Calculated properties

DSH predicts that trigonal TlCu3S2 [No. 164] (using the KCu3S2 cell parameters) has a calculated band gap of 2.41 eV.